Simulation summary

r2SCAN+U gives Fe10V9O30 in P1, #1 a density of 4.95 g/cm³ and an energy above competing phases of 41 meV/atom.